crystal & symmetry & system & functional & remark & result & experiment \\
\hline
ZrSn2S4Se2 & Cm & +1.5% biaxial strain in the (010) plane, other dimensions held & PET-OMat-S+D3(BJ) (machine-learned potential) & - & min. optical phonon freq. at Γ (imag. as negative) 40.30 cm⁻¹ & - \\
A-La$_{2}$O$_{3}$ & - & strained +2.4% in shear between [0001] and [11$\bar{2}$0] & evGW0@r²SCAN & - & calculated bandgap energy 5.71 eV & unstrained La2O3 (P-3m1): band gap = 5.7 eV \\
Hg$_{2}$S$_{6}$SeZn$_{5}$ & Imm2 & - & HSE06 & - & mass per unit volume 5.391 g cm⁻³; avg. NN distance r$_{NN}$ 2.409 angstrom; unit cell dimension a 3.937 angstrom; lattice constant b 3.949 angstrom; cell parameter along the c axis 39.60 angstrom; average nearest-neighbor distance at the 4-coordinate Zn site 2.375 angstrom & - \\
HfNbPd & P4/nmm & - & r²SCAN & - & electron-phonon resistivity at 300 K 25.4 μΩ-cm & - \\
RbNaPtC2 & P3m1 & - & PBEsol & - & VRH shear modulus G 16.94 GPa; E$_{Hill}$ 45.12 GPa; elastic tensor component C$_{11}$ 37.99 GPa; elastic tensor component C$_{12}$ 20.53 GPa; elastic tensor component C$_{13}$ 13.19 GPa & - \\
AlCa$_{2}$O$_{6}$V & Fm$\bar{3}$m & - & PBEsol & doubtful & harmonic average of the effective mass of holes over crystal directions 1.046 m_0 & - \\
PtTa$_{5}$ & C2/m & - & PBEsol & - & DOS near E$_{F}$ (about ±0.2 eV) 0.655 states/eV per atom & - \\
Hf$_{2}$PtSnTe$_{8}$ & P3m1 & - & r²SCAN+rVV10 & - & mass per unit volume 7.836 g cm⁻³; avg. NN distance r$_{NN}$ 2.852 angstrom; unit cell dimension a 4.036 angstrom; cell parameter along the c axis 25.41 angstrom; average nearest-neighbor distance at the 3-coordinate Te site 2.854 angstrom & - \\